First-principles data

crystal  case  method  remark  O 1s XPS binding energy shift (initial-state approximation) referenced to the mean of all O sites in the defect-free film [eV]  initial-state O 1s core-level shift (CLS) from the same atom's binding energy in the pristine structure [eV]
amorphous InGaZnO4 (cooled at 3 K/ps)  O atom (bonded to 2 In, 1 Ga and 1 Zn; 2.98 Å from the defect) at an O vacancy holding one H (charge +1; as H on metal; the missing O was bonded to 1 In, 1 Ga and 1 Zn; nearest metals In at 1.7 Å, Ga at 2.1 Å, Zn at 2.2 Å, Zn at 2.8 Å and Ga at 3.0 Å)  r2SCAN  not checked against measurements; a learned potential made the glass; without the cell's charged background, about 0.2 eV higher per unit of positive charge; with the core hole its sign may differ  -0.10  -0.03